DFT results

TiRe3B2 (No. 42) by r2SCAN -> atomic volume 11.6 A^3/atom
Tl2Pt3S4 (No. 69) by r2SCAN+rVV10 -> atomic volume 22.3 A^3/atom
Sr2La3Sb3 (P63/mcm) by PBE -> atomic volume 34.1 A^3/atom
RhAgCd2H2 (No. 123) by r2SCAN -> atomic volume 13.0 A^3/atom
AgNiCrF6 (No. 216) by PBE -> atomic volume 13.6 A^3/atom
ordered Cs0.5Rb0.5CrBr3 (No. 7) by r2SCAN+rVV10 -> atomic volume 31.0 A^3/atom
ScTiGe (No. 139) by PBE -> atomic volume 18.6 A^3/atom
RhTeCl (No. 164) by r2SCAN+rVV10 -> atomic volume 23.3 A^3/atom
YNb4C5 (No. 166) by r2SCAN -> atomic volume 12.0 A^3/atom
CoI6 (P-421c) by r2SCAN+U -> atomic volume 50.6 A^3/atom
NdAg6As (No. 63), no spin by r2SCAN -> atomic volume 19.5 A^3/atom
Ni2ZrTe2 (No. 122) by r2SCAN -> atomic volume 21.3 A^3/atom